[HSEsol] Mg2Be3STe4 (space group #160): theoretical E_g = 2.05 eV
[PBEsol+DMFT] CaNi4S8 (space group #166): largest paramagnetic-state d-shell local moment at long times = 0.513 Bohr magnetons, max. instantaneous d moment = 1.142 Bohr magnetons, quasi-particle mass in units of the bare band mass = 1.352